DFT results

Within r2SCAN meta-GGA, monoclinic GeSiAs2 (Cm, #8) is found to have a crystal density of 2.48 g/cm^3, an E_hull (compound itself excluded from the hull) of 42 meV per atom and a cohesive energy of 3.61 eV atom⁻¹.

tetragonal K2In2BiAs (potassium indium bismuth arsenide) (P4/nmm, #129) was studied in r2SCAN+rVV10, where its crystal density equals 4.81 g/cm^3, its E_hull (compound itself excluded from the hull) equals 121 meV per atom, its cohesive energy equals 2.50 eV atom⁻¹ and its density of states at the Fermi level equals 0.30 per eV per atom.